{"compound": "Mg2CdSn2S5", "space_group": "I4/mmm", "method": "r2SCAN meta-GGA", "remark": "doubtful: it includes the strain energy of another functional's geometry", "heat of formation [eV atom⁻¹]": -0.90}